AlAuS₂ (space group C2/c), (001)-oriented surface, 14.6 Å thick layer / DFT-HSE06 / computed Eg: 2.2 eV
VScAsPO₈ (space group Cm) / GW (G0W0 from r2SCAN) / computed Eg: 3.0 eV
CoHfGe (space group Pnma) / DFT-r2SCAN / computed Eg: 0.0 eV
AlPd₂ScSr (space group I4̄m2), (100)-oriented surface, 6.4 Å thick layer / vdW-DF / computed Eg: 0.0 eV
Ag5Cu2 (space group I4/mmm), (110) surface, 10.0 Å film / r2SCAN+SOC / computed Eg: 0.0 eV
AlPd₆La₂ (space group P3̄m1) / DFT-HSE06 / computed Eg: 0.0 eV
TiMo2 (space group I4/mmm), (110) surface, 11.0 Å film / DFT-PBEsol / computed Eg: 0.0 eV
RuZrSb (space group F4̄3m) / r2SCAN+SOC / computed Eg: 0.0 eV
Mg2RhAl3 (space group P63/mmc), (10-10) surface, 13.6 Å film / DFT-HSE06 / computed Eg: 0.0 eV
Pd3Au2AgSn6 (space group C2/m), (100) surface, 6.6 Å film / DFT-HSE06 / computed Eg: 0.0 eV
GdRu4Sn6 (space group I-42m) / DFT-r2SCAN / computed Eg: 0.0 eV
β-PbO / rSCAN / computed Eg: 2.5 eV [lab value: band gap 2.8 eV (massicot (β), approximate value)]